DFT results

Mg2AgAu4Pb [P63/mmc] / r2SCAN / shear modulus: 15 GPa / E: 41 GPa
Ti₃SiC₄ [Immm] / r2SCAN / shear modulus: 160 GPa / E: 397 GPa
Zr₆CuPb [Fm3̄m] / r2SCAN / shear modulus: 50.3 GPa / E: 129 GPa
Sc₂NiIr₅B [I4mm] / r2SCAN / shear modulus: 120.8 GPa / E: 311 GPa